Simulation summary

[DFT (r2SCAN)] Sc3Sb2S (P-3m1), 121Sb Mössbauer spectrum: Sb IS vs. InSb = 1.38 mm/s, antimony nuclear quadrupole coupling e²Qq = 0.39 mm/s, EFG V_zz (Sb) = -0.89 ×10²¹ V/m², quadrupole asymmetry parameter for antimony = 0.00